DFT results

compound, symmetry, method, remark, result
Al3O6Ru, No. 146, r2SCAN, the magnetic order is undecided, net magnetic moment μ 0.10 μ_B/atom
CaPbMgTe3, P3m1, r2SCAN, -, theoretical density 5.80 g cm⁻³; energy relative to the most stable decomposition products 51 meV per atom; atomization energy per atom 3.35 eV atom⁻¹